Calculated properties

GaZnInO4 (R3m), at 7.5 GPa by mBJ → calculated smallest direct gap 3.014 eV [measured: GaZnInO4 (R-3m) at ambient pressure: band gap = 3.5 eV (single crystal)]
GeSi2N4 (R3m), +2.4% biaxial strain in the (11-20) plane by DFT-LDA → cell volume per atom 9.0 Å^3/atom
Ge2ZrNbO6 (Pmm2) by GGA-PBEsol → cell volume per atom 13.4 Å^3/atom
La2S2Te (I4/mmm, no. 139), under 4 GPa by GGA-PBEsol (remark: doubtful) → static dielectric constant 28.6